Calculated properties

In experiments on unstrained SiC (3C, F-43m), the smallest direct gap is 6.0 eV (298 K). We ran GW (G0W0@PBE) on moissanite-6H (silicon carbide) (+1% biaxial strain in the (0001) plane) and found that its calculated smallest direct gap is 4.050 eV.
In experiments on Cu2TlS2 (I4/mmm), a = 3.777, c = 13.379 Å. We ran PBEsol on the copper thallium sulfide Cu2TlS2 [No. 139] and found that its density is 7.221 g/cm³, its mean distance to the nearest neighbour is 2.505 Å, its lattice constant a is 3.695 Å, its lattice constant c is 13.32 Å and its mean distance from the Cu site to its 4 nearest neighbours is 2.319 Å.
When ZnGeO2 [No. 99] is calculated with LDA, the calculated smallest direct gap is 2.212 eV.
When the hafnium niobium chromium nitride Hf3Nb3CrN7 [No. 8] (-0.75% biaxial strain in the (010) plane) is calculated with SevenNet-0 (machine-learned potential), the energy relative to the unstrained cell is 1.463 meV/atom and the mean in-plane stress, positive in tension is -2.752 GPa.